DFT results

1. Cr2RbCsF8 in Pmmn: r²SCAN largest spin moment on one atom 2.850 μB
2. Sr2Ca2Mn3F14 in P-62m: r²SCAN largest spin moment on one atom 4.610 μB